First-principles data

Measurements on unstrained CaMoO4 (powellite, tetragonal, I41/a) find a refractive index of 1.974 (at 589 nm).
Q: What does HSE06+BSE give for scheelite-type CaMoO4 (I41/a) (+3% biaxial strain in the (110) plane, other dimensions held)?
A: The exciton binding energy (lowest direct state) is 1.494 eV, the first bright exciton energy E_X is 3.744 eV and the n_BSE(589 nm) is 2.071.